Calculated properties

Within r2SCAN+rVV10, the reaction O-H* + O-Cu(hfac)* → (O)2Cu* + Hhfac (later ligand exchange; following O-H* + Cu(hfac)2 → O-Cu(hfac)* + Hhfac; the grafted Cu is bonded to one O and one OH of the surface) on a-SiO₂ with 4.1 OH/nm² (A = 1.45 nm² per surface cell) (remark: one patch of a glass that a learned potential made) is found to have a transition-state Bader charge of the reacting H atom of 0.65 e and a transition-state Bader charge of the reacting Cu atom of 1.28 e.
The reaction O-H* + Ta(NtBu)(NMe2)3 → O-Ta(NtBu)(NMe2)2* + HNMe2 (first ligand exchange) on (0001) surface of α-Al₂O₃, hydroxylated with 15.3 bridging OH per nm² (in-plane supercell area of 1.37 nm²) was studied in r2SCAN+rVV10 (remark: charges from the smooth valence density), where its transition-state Bader charge of the reacting hydrogen atom equals 0.59 e, its transition-state Bader charge of the reacting tantalum atom equals 2.50 e and its transition-state Bader charge of the reacting nitrogen atom equals -1.24 e.
Within r2SCAN+rVV10, the reaction O-H* + ZnEt2 → O-ZnEt* + C2H6 (first ligand exchange) on AlN(10-10), with one OH on each top Al and one H on each top N (0.93 nm² cell) (remark: charges from the smooth valence density) is found to have a transition-state Bader charge of the reacting hydrogen atom of 0.43 e, a transition-state Bader charge of the reacting zinc atom of 0.99 e and a transition-state Bader charge of the reacting carbon atom of -0.25 e.
Within r2SCAN+rVV10, the reaction C5H5* → C5H4* + H* (ligand's decomposition on a metal; following CpH → C5H5* + H) on clean Pt(111) (A = 1.07 nm² per surface cell) (remark: its electronic state is in doubt) is found to have a transition-state Bader charge of the reacting H atom of 0.09 e.
The etch step *NH2 + *NH → *N + NH3(g) (NH3 forming from NH2 and a neighbouring NH; once the site has reacted with 3 HBr) on clean TiN(100) slab (surface area of 1.16 nm² per cell) was studied in r2SCAN+rVV10 (remark: the reference surface relaxed to a lower form; the saddle covers only a later part of the step), where its transition-state Bader charge of the reacting H atom equals 0.47 e.